First-principles data

Compound  Space group  Functional  net spin moment [μ_B/atom]
monoclinic TeSeO4  P21, #4  r2SCAN+rVV10  0.00
orthorhombic LiScNiAl3  Cmcm, #63  PBE  0.00